Relaxed structures from a DFT study of interstitial Cu at the P core of the Lomer edge dislocation in InP (F-43m)

They can include metastable forms and reference structures, such as a clean host or a free molecule. Learned potentials proposed many of the starting structures, and made any amorphous part.

The defect in the dipole's cell (CuIn280P280, charge -3), relaxed in r2SCAN:
561
Lattice="20.6708 -20.9767 -2.0937 20.6722 20.9767 2.0832 0 0 16.707" pbc="T T T"
In 20.671 -18.75 -0.006
P 22.836 -17.255 -0.007
P 18.696 -17.195 -0.006
In 21.254 -12.764 -0.006
In 25.388 -12.806 -0.007
In 17.192 -12.643 -0.007
In 13.111 -12.451 -0.008
P 27.547 -11.362 -0.007
P 23.342 -11.259 -0.006
P 19.27 -11.195 -0.006
P 11.013 -11.079 -0.005
P 15.214 -11.095 -0.005
In 8.96 -6.895 -0.002
In 13.111 -6.897 -0.003
In 17.213 -6.811 -0.004
In 21.24 -6.717 -0.005
In 25.425 -6.726 -0.006
In 29.636 -6.687 -0.007
In 33.818 -6.681 -0.006
P 11.036 -5.52 -0.002
P 6.94 -5.413 -0.001
P 15.131 -5.416 -0.003
P 19.157 -5.212 -0.004
P 23.293 -5.22 -0.006
P 27.497 -5.195 -0.006
P 35.975 -5.174 -0.008
P 31.743 -5.106 -0.007
In 9.659 -1.211 -0.002
In 12.398 -1.215 -0.002
In 26.122 -1.203 -0.004
In 28.964 -1.14 -0.008
In 5.721 -0.828 -0.001
In 16.324 -0.825 -0.003
In 1.554 -0.745 0
In 20.493 -0.736 -0.004
In 34.372 -0.657 -0.008
In 38.671 -0.719 -0.01
In 23.134 -3.687 2.049
In 29.789 2.665 2.028
In 33.376 2.732 2.043
P 20.219 -20.195 2.084
In 23.106 -15.78 2.08
In 18.986 -15.732 2.08
P 25.265 -14.316 2.08
P 21.096 -14.239 2.081
P 17.085 -14.083 2.077
In 23.375 -9.751 2.08
In 27.558 -9.812 2.083
In 11.025 -9.675 2.083
In 15.22 -9.686 2.082
In 19.303 -9.741 2.081
P 8.928 -8.301 2.086
P 13.128 -8.307 2.084
P 25.468 -8.26 2.081
P 17.275 -8.243 2.082
P 21.325 -8.207 2.081
P 29.638 -8.245 2.084
In 11.041 -4.111 2.086
In 7.072 -3.994 2.087
In 15.013 -3.995 2.085
In 18.961 -3.735 2.082
In 36.135 -3.658 2.081
In 31.808 -3.613 2.138
P 9.088 -2.565 2.087
P 12.994 -2.564 2.086
P 5.261 -2.262 2.088
P 16.828 -2.266 2.081
P 20.955 -2.195 2.074
P 38.343 -2.192 2.08
P 34.049 -2.125 2.091
In 8.496 2.018 2.087
In 13.518 2.017 2.087
In 4.194 2.194 2.089
In 17.783 2.207 2.082
In 37.246 2.258 2.075
In 21.839 2.37 2.124
P 11.007 3.208 2.087
P 6.445 3.613 2.088
P 15.544 3.632 2.087
P 19.715 3.841 2.12
P 35.5 4.05 2.067
P 27.743 4.104 2.109
P 31.568 4.417 2.057
In 8.936 8.002 2.087
In 13.09 8.008 2.089
In 17.294 8.207 2.093
In 21.417 8.265 2.093
In 25.494 8.36 2.087
In 29.573 8.543 2.075
P 11.017 9.59 2.088
P 15.142 9.638 2.091
P 19.336 9.761 2.089
P 23.421 9.809 2.087
P 27.477 9.904 2.083
In 25.531 14.17 2.083
In 17.356 14.257 2.086
In 21.513 14.261 2.084
P 19.478 15.772 2.085
P 23.593 15.771 2.083
In 27.435 -3.783 2.189
P 25.267 -2.294 2.155
P 29.568 -2.28 2.211
In 25.847 2.455 2.177
P 23.788 3.961 2.15
In 24.745 -0.703 4.137
P 22.498 0.829 4.131
P 26.689 0.919 4.134
In 31.653 5.791 4.137
In 20.689 -18.75 4.171
P 22.849 -17.253 4.17
P 18.722 -17.189 4.172
In 21.256 -12.764 4.168
In 25.387 -12.808 4.169
In 17.194 -12.646 4.166
In 13.115 -12.459 4.161
P 27.547 -11.367 4.169
P 23.342 -11.258 4.168
P 19.271 -11.196 4.168
P 11.026 -11.073 4.175
P 15.215 -11.098 4.167
In 8.961 -6.894 4.173
In 13.109 -6.9 4.172
In 17.208 -6.817 4.171
In 25.373 -6.754 4.182
In 21.236 -6.714 4.165
In 29.641 -6.728 4.2
In 33.827 -6.695 4.192
P 11.036 -5.52 4.174
P 6.942 -5.411 4.176
P 15.128 -5.418 4.173
P 19.148 -5.213 4.17
P 23.275 -5.2 4.153
P 35.968 -5.169 4.172
P 31.74 -5.148 4.216
In 9.665 -1.208 4.174
In 12.407 -1.213 4.174
In 5.724 -0.828 4.177
In 16.345 -0.832 4.169
In 1.56 -0.745 4.178
In 20.518 -0.732 4.159
In 28.984 -0.676 4.153
In 38.682 -0.717 4.169
In 34.409 -0.645 4.174
P 7.938 0.624 4.176
P 14.123 0.627 4.17
P 3.75 0.749 4.178
P 18.306 0.76 4.162
P 36.676 0.847 4.171
P 30.537 1.386 4.17
P 32.77 1.373 4.16
In 11.012 4.802 4.177
In 6.643 5.106 4.176
In 15.371 5.119 4.18
In 19.532 5.27 4.218
In 23.636 5.366 4.242
In 27.686 5.546 4.177
In 35.656 5.492 4.153
P 8.91 6.435 4.175
P 13.107 6.444 4.178
P 17.385 6.715 4.192
P 21.531 6.825 4.204
P 25.588 6.949 4.189
P 33.758 7.119 4.155
P 29.585 7.167 4.173
In 11.033 11.149 4.178
In 15.166 11.18 4.181
In 19.338 11.256 4.179
In 23.416 11.255 4.175
In 27.501 11.308 4.17
P 13.104 12.749 4.181
P 17.252 12.744 4.178
P 21.397 12.786 4.175
P 25.447 12.75 4.172
In 23.82 17.237 4.17
In 19.701 17.26 4.172
P 21.836 18.777 4.173
P 27.477 -5.282 4.254
P 25.061 -2.182 6.249
In 22.027 2.234 6.247
In 26.084 2.283 6.249
In 33.445 2.751 6.247
P 20.222 -20.194 6.26
In 23.111 -15.78 6.258
In 18.995 -15.728 6.26
P 25.27 -14.318 6.256
P 21.103 -14.237 6.258
P 17.1 -14.074 6.26
In 23.358 -9.763 6.263
In 27.544 -9.823 6.261
In 11.033 -9.671 6.263
In 15.216 -9.696 6.261
In 19.298 -9.744 6.258
P 8.936 -8.296 6.264
P 13.133 -8.304 6.262
P 25.448 -8.276 6.268
P 29.628 -8.268 6.282
P 17.269 -8.247 6.26
P 21.317 -8.207 6.255
In 11.032 -4.113 6.264
In 7.07 -3.993 6.264
In 14.997 -3.999 6.262
In 18.921 -3.743 6.258
In 23.041 -3.72 6.25
In 27.273 -3.668 6.265
In 36.102 -3.645 6.257
In 31.684 -3.529 6.264
P 9.084 -2.561 6.263
P 12.983 -2.566 6.264
P 5.257 -2.262 6.265
P 16.805 -2.265 6.261
P 20.901 -2.196 6.253
P 38.329 -2.191 6.256
P 29.352 -2.112 6.266
P 34.005 -2.107 6.26
In 8.508 2.017 6.263
In 13.55 2.015 6.26
In 4.205 2.194 6.265
In 17.847 2.198 6.256
In 37.28 2.263 6.256
In 29.887 2.765 6.26
P 11.025 3.204 6.262
P 6.455 3.612 6.263
P 15.593 3.62 6.26
P 19.859 3.746 6.261
P 23.969 3.826 6.264
P 27.794 4.107 6.263
P 35.555 4.072 6.252
P 31.674 4.476 6.253
In 8.939 7.999 6.265
In 13.096 8.005 6.268
In 17.3 8.207 6.281
In 21.422 8.279 6.288
In 25.507 8.379 6.27
In 29.588 8.553 6.262
P 11.019 9.586 6.266
P 15.146 9.637 6.272
P 19.338 9.768 6.275
P 23.428 9.82 6.269
P 27.493 9.915 6.264
In 25.532 14.175 6.258
In 17.351 14.266 6.264
In 21.512 14.268 6.26
P 19.476 15.776 6.262
P 23.593 15.775 6.259
In 20.688 -18.75 8.348
P 22.849 -17.252 8.347
P 18.721 -17.188 8.349
In 25.383 -12.814 8.347
P 27.542 -11.377 8.346
P 23.334 -11.269 8.349
In 17.2 -6.819 8.348
In 21.216 -6.726 8.348
In 25.362 -6.739 8.347
In 29.589 -6.679 8.346
In 33.787 -6.664 8.348
P 19.137 -5.212 8.349
P 23.249 -5.208 8.348
P 27.419 -5.19 8.348
P 35.948 -5.163 8.346
P 31.683 -5.093 8.346
In 20.5 -0.745 8.349
In 24.701 -0.72 8.349
In 38.684 -0.717 8.344
In 28.936 -0.644 8.347
In 34.413 -0.644 8.347
P 18.306 0.756 8.349
P 22.498 0.799 8.35
P 26.684 0.874 8.348
P 36.682 0.851 8.345
P 30.552 1.386 8.349
P 32.786 1.381 8.344
In 15.397 5.109 8.35
In 23.698 5.278 8.349
In 27.683 5.535 8.349
In 35.672 5.504 8.344
In 31.679 5.824 8.346
P 13.126 6.432 8.349
P 17.436 6.678 8.35
P 21.589 6.776 8.35
P 25.59 6.938 8.35
P 33.784 7.141 8.346
P 29.586 7.158 8.347
In 27.507 11.32 8.348
P 25.452 12.759 8.349
In 23.816 17.237 8.349
P 21.831 18.777 8.35
In 21.248 -12.77 8.35
In 17.193 -12.644 8.354
In 13.115 -12.458 8.364
P 19.27 -11.193 8.351
P 11.026 -11.073 8.352
P 15.215 -11.097 8.356
In 8.957 -6.894 8.355
In 13.104 -6.901 8.353
P 11.032 -5.519 8.353
P 6.94 -5.41 8.354
P 15.122 -5.418 8.351
In 9.663 -1.208 8.352
In 12.404 -1.211 8.351
In 5.725 -0.828 8.353
In 16.339 -0.83 8.35
In 1.561 -0.746 8.355
P 7.938 0.626 8.352
P 14.123 0.626 8.351
P 3.751 0.75 8.354
In 11.024 4.796 8.351
In 6.648 5.103 8.352
In 19.597 5.213 8.351
P 8.918 6.429 8.351
In 11.03 11.136 8.363
In 15.163 11.181 8.359
In 19.331 11.274 8.352
In 23.419 11.27 8.35
P 13.097 12.738 8.369
P 17.243 12.753 8.354
P 21.397 12.795 8.35
In 19.69 17.263 8.351
P 20.218 -20.194 10.435
In 23.103 -15.781 10.438
In 18.984 -15.732 10.442
P 25.262 -14.318 10.438
P 21.094 -14.24 10.441
P 17.085 -14.082 10.443
In 23.359 -9.762 10.433
In 27.544 -9.823 10.431
In 11.024 -9.675 10.444
In 15.217 -9.686 10.442
In 19.299 -9.741 10.44
P 8.926 -8.301 10.442
P 13.126 -8.307 10.442
P 25.448 -8.276 10.426
P 29.63 -8.268 10.41
P 17.271 -8.241 10.441
P 21.319 -8.204 10.442
In 11.032 -4.111 10.441
In 7.069 -3.992 10.443
In 14.997 -3.997 10.439
In 18.921 -3.743 10.44
In 23.041 -3.72 10.445
In 27.273 -3.668 10.43
In 36.102 -3.646 10.434
In 31.684 -3.53 10.43
P 9.083 -2.56 10.442
P 12.983 -2.565 10.44
P 5.256 -2.261 10.442
P 16.806 -2.264 10.44
P 20.901 -2.196 10.445
P 25.061 -2.182 10.449
P 38.329 -2.191 10.431
P 29.353 -2.112 10.428
P 34.005 -2.107 10.433
In 8.507 2.017 10.441
In 13.55 2.015 10.442
In 4.204 2.194 10.442
In 17.847 2.198 10.443
In 26.084 2.283 10.449
In 37.28 2.263 10.433
In 29.888 2.765 10.439
In 33.445 2.751 10.441
P 11.024 3.203 10.441
P 6.454 3.613 10.441
P 15.592 3.62 10.44
P 19.859 3.746 10.44
P 23.969 3.826 10.434
P 27.795 4.107 10.435
P 35.555 4.073 10.435
P 31.674 4.476 10.44
In 8.936 7.991 10.44
In 13.1 7.994 10.437
In 17.305 8.201 10.423
In 21.424 8.278 10.412
In 25.507 8.379 10.429
In 29.588 8.553 10.433
P 11.023 9.568 10.439
P 15.151 9.626 10.433
P 19.339 9.766 10.426
P 23.428 9.82 10.431
P 27.493 9.915 10.432
In 25.529 14.176 10.439
In 17.337 14.271 10.441
In 21.506 14.269 10.44
P 19.467 15.776 10.44
P 23.588 15.775 10.438
In 22.027 2.234 10.453
P 27.478 -5.282 12.442
In 20.67 -18.75 12.526
P 22.835 -17.255 12.525
P 18.695 -17.195 12.529
In 21.252 -12.764 12.528
In 25.383 -12.808 12.525
In 17.191 -12.643 12.528
In 13.111 -12.45 12.533
P 27.543 -11.367 12.523
P 23.339 -11.258 12.528
P 19.269 -11.194 12.527
P 11.012 -11.079 12.532
P 15.213 -11.094 12.53
In 8.957 -6.896 12.531
In 13.107 -6.898 12.529
In 17.208 -6.812 12.529
In 25.373 -6.754 12.512
In 21.236 -6.712 12.532
In 29.642 -6.729 12.492
In 33.829 -6.7 12.5
P 11.033 -5.52 12.529
P 6.938 -5.413 12.53
P 15.127 -5.417 12.528
P 19.149 -5.21 12.53
P 23.276 -5.199 12.542
P 31.742 -5.151 12.477
P 35.97 -5.174 12.516
In 9.665 -1.207 12.531
In 12.406 -1.212 12.529
In 5.724 -0.828 12.53
In 16.345 -0.831 12.533
In 1.559 -0.745 12.531
In 20.518 -0.732 12.539
In 28.985 -0.677 12.539
In 38.682 -0.717 12.518
In 34.409 -0.646 12.519
P 7.937 0.625 12.529
P 14.124 0.628 12.533
P 3.749 0.75 12.53
P 18.307 0.761 12.537
P 36.675 0.848 12.519
P 30.538 1.385 12.528
P 32.771 1.373 12.528
In 11.011 4.799 12.527
In 6.64 5.103 12.531
In 15.372 5.115 12.523
In 19.533 5.268 12.485
In 23.637 5.365 12.457
In 27.686 5.546 12.521
In 35.656 5.493 12.534
P 8.909 6.43 12.53
P 13.108 6.438 12.527
P 17.387 6.712 12.512
P 21.532 6.824 12.495
P 25.588 6.949 12.511
P 33.758 7.12 12.537
P 29.585 7.167 12.521
In 11.031 11.135 12.517
In 15.168 11.172 12.518
In 19.336 11.256 12.521
In 23.414 11.256 12.525
In 27.499 11.308 12.526
P 13.102 12.733 12.511
P 17.249 12.743 12.523
P 21.396 12.787 12.525
P 25.445 12.75 12.525
In 23.815 17.237 12.527
In 19.69 17.262 12.528
P 21.831 18.777 12.527
In 24.745 -0.703 12.561
P 22.498 0.829 12.569
P 26.69 0.917 12.563
In 31.653 5.792 12.555
In 27.435 -3.784 14.506
P 25.269 -2.294 14.543
P 29.569 -2.282 14.48
In 25.848 2.453 14.521
P 23.789 3.958 14.548
P 20.21 -20.197 14.613
In 23.101 -15.78 14.613
In 18.98 -15.733 14.615
P 25.261 -14.316 14.613
P 21.091 -14.24 14.615
P 17.082 -14.081 14.614
In 23.374 -9.75 14.616
In 27.557 -9.812 14.609
In 11.024 -9.672 14.617
In 15.219 -9.684 14.616
In 19.302 -9.74 14.614
P 8.924 -8.302 14.618
P 13.127 -8.306 14.617
P 25.467 -8.259 14.614
P 17.275 -8.241 14.616
P 21.324 -8.207 14.615
P 29.637 -8.245 14.609
In 11.04 -4.111 14.617
In 7.071 -3.994 14.618
In 15.012 -3.994 14.616
In 18.961 -3.734 14.618
In 23.135 -3.687 14.647
In 36.137 -3.661 14.608
In 31.81 -3.616 14.555
P 9.087 -2.565 14.616
P 12.993 -2.564 14.617
P 5.26 -2.263 14.618
P 16.828 -2.265 14.621
P 20.956 -2.194 14.625
P 38.343 -2.194 14.607
P 34.049 -2.128 14.602
In 8.496 2.017 14.618
In 13.518 2.017 14.617
In 4.193 2.194 14.62
In 17.784 2.206 14.618
In 37.245 2.259 14.615
In 21.838 2.369 14.577
In 33.377 2.733 14.643
P 11.006 3.207 14.617
P 6.444 3.612 14.619
P 15.545 3.631 14.616
P 19.715 3.841 14.583
P 27.743 4.104 14.59
P 35.5 4.051 14.62
P 31.568 4.418 14.635
In 8.935 7.999 14.617
In 13.089 8.006 14.614
In 17.294 8.206 14.61
In 21.416 8.265 14.605
In 25.494 8.359 14.612
In 29.572 8.543 14.619
P 11.015 9.587 14.614
P 15.141 9.637 14.613
P 19.335 9.761 14.61
P 23.42 9.809 14.612
P 27.476 9.905 14.613
In 25.529 14.17 14.614
In 17.353 14.259 14.613
In 21.511 14.262 14.615
P 19.476 15.772 14.615
P 23.591 15.771 14.614
In 29.789 2.666 14.669
P 7.934 0.623 16.706
P 14.104 0.631 16.705
P 3.745 0.748 16.708
P 18.272 0.769 16.704
P 36.652 0.834 16.698
Cu 24.381 0.929 16.701
P 22.216 1.064 16.704
P 30.412 1.174 16.701
P 26.513 1.346 16.703
P 32.674 1.305 16.697
In 11.006 4.803 16.706
In 6.638 5.106 16.707
In 15.359 5.122 16.704
In 19.524 5.267 16.705
In 23.632 5.332 16.702
In 27.653 5.505 16.703
In 35.652 5.497 16.697
In 31.646 5.805 16.7
P 8.905 6.435 16.706
P 13.098 6.447 16.705
P 17.377 6.715 16.705
P 21.531 6.811 16.703
P 25.572 6.933 16.703
P 29.553 7.144 16.701
P 33.754 7.123 16.699
In 11.032 11.148 16.704
In 15.164 11.178 16.705
In 19.336 11.253 16.703
In 23.414 11.251 16.703
In 27.497 11.306 16.702
P 13.103 12.748 16.702
P 17.251 12.741 16.703
P 25.443 12.748 16.702
P 21.396 12.783 16.703
In 23.82 17.235 16.702
In 19.701 17.258 16.704
P 21.836 18.776 16.703
